[PET-MAD-S 1.6 (machine-learned potential)] TiPtAuAg (space group I-4m2) (remark: without LO-TO splitting): ω_max(Γ) = 204 cm^-1
[AM05] Zr4PtCu (space group Cmmm) (remark: doubtful: it includes the strain energy of another functional's geometry): ΔHf = -0.41 eV per atom